[HSE06] SrSnF4 [P4/mmm]: calculated electronic band gap = 4.15 eV
[r2SCAN shifted to the HSE06 gap + spin-orbit coupling] SrMg2Bi2 [P-3m1]: long-wavelength limit of the optical refractive index n∞ = 3.40, electronic contribution to the dielectric constant = 11.6, refractive index at 589 nm = 4.09, Δn (long-wavelength limit) = 0.040, birefringence at 589 nm = 0.177, direct absorption edge (α = 1 μm⁻¹) = 0.83 eV
[r2SCAN] Hf3Ni2Pd2As4 [Pm]: worst-axis ρ0λ = 287 ×10⁻¹⁶ Ω m²
[HSE06] MgV2O2F6 [P1]: calculated smallest direct gap = 3.13 eV
[r2SCAN] Ga4GeS7 [Pc]: electron mass parallel to the a-axis = 0.27 m₀, b-axis electron effective mass = 0.40 m₀, out-of-plane (⊥ ab) electron effective mass m* = 1.4 m₀
[r2SCAN] Rh3In2Ga [Cmmm]: second-order elastic constant C11 = 265 GPa, second-order elastic constant C12 = 121 GPa, second-order elastic constant C13 = 162 GPa, second-order elastic constant C22 = 267 GPa, second-order elastic constant C23 = 157 GPa, second-order elastic constant C33 = 215 GPa
[r2SCAN+U] V2MoSiO6 [P1]: energy above the hull (EAH) = 107 meV atom⁻¹, calculated density = 5.35 g/cm^3
[r2SCAN+rVV10] Cs3Y3PuSe8 [R-3m]: highest spin moment in any atom-centred sphere = 4.19 μB